Simulation summary

Compound & Symmetry & Case & Functional & Remark & Formation energy [eV/atom] \\
\hline
ordered PbS0.375Se0.625 & P2/m, no. 10 & - & PET-OMAD-S (machine-learned potential) & - & -0.53 \\
RuCoNiSi6 & Imm2, no. 44 & - & PBE & doubtful: it includes the strain energy of another functional's geometry & -0.32 \\
Cr3SnO8 & Pmmm, no. 47 & - & PBE & - & -1.76 \\
TaNb5CN5 & P3m1, no. 156 & - & PBE & doubtful: it includes the strain energy of another functional's geometry & -0.98 \\
IrPt3Ni4Si8 & Pm, no. 6 & - & LDA & doubtful: it includes the strain energy of another functional's geometry & -0.65 \\
ordered Ga0.8Al0.2Bi & I-4, no. 82 & - & PET-MAD-S 1.6 (machine-learned potential) & - & -0.02 \\
HfMoN2 & P4/mmm & - & PET-OMat-S (machine-learned potential) & - & -0.98 \\
CdPbSe2 & P4/mmm & - & PBE & - & -0.47 \\
Ba2TiPbO6 & Fm-3m & - & LDA & - & -2.88 \\
ZrPtGe & F-43m & - & SCAN & - & -1.32 \\
Y3Sc2GaN6 & Cm & - & PBEsol & - & -1.59 \\
Ge2Al2S5 & P-3m1, no. 164 & - & PBE & doubtful: it includes the strain energy of another functional's geometry & -0.62 \\
GeZr3O8 & I4/mmm & - & SevenNet-l3i5 (machine-learned potential) & - & -2.68 \\
Ta3Nb4P7 & C2/m, no. 12 & - & MACE-MPA-0 (machine-learned potential) & - & -0.64 \\
W2V2SeTe7 & P3m1 & - & PBEsol & doubtful: it includes the strain energy of another functional's geometry & -0.25 \\
HfTaSi & Pnma, no. 62 & - & PBE & doubtful: it includes the strain energy of another functional's geometry & -0.68 \\
Hf2VRu3Si3 & Amm2 & - & SevenNet-0 (machine-learned potential) & - & -0.83 \\
TiTaNbC3 & P-3m1, no. 164 & ordered, space group P-3m1, 0% unlike pairs & optB88-vdW & - & -0.83 \\
Zr3Si3N8 & Pm, no. 6 & - & PET-OMat-S (machine-learned potential) & - & -1.16 \\
TiW3 & Cmmm, no. 65 & - & SevenNet-0 (machine-learned potential) & - & -0.09 \\
Ta3Al5 & P4/mmm, no. 123 & - & PBEsol & - & -0.23 \\
SnGe9 & Imm2 & - & PBE & - & 0.02 \\
Sr2Fe2OS2F2 & I4/mmm & spins ferromagnetic & LAK & doubtful: it includes the strain energy of another functional's geometry & -2.45 \\
RbCuSe & F-43m, no. 216 & - & SevenNet-l3i5 (machine-learned potential) & - & -0.05 \\